DFT results

Formula & Symmetry & System & expt. & Functional & Computed band gap [eV] \\
\hline
NiPt & #10 & - & Pt0.5Ni0.5 (alloy, disordered fcc, Fm-3m): band gap 0 eV (a metal, no gap) & HSE06 & 0.00 \\
Cs2Hg2Br2I3Cl & #6 & - & - & GW (G0W0@HSE06) & 4.31 \\
Ag4TeO4S & #198 & at 20 GPa & - & mBJ & 2.13 \\
Pb2Hg3Se2Te3 & #12 & - & - & PBEsol & 0.00 \\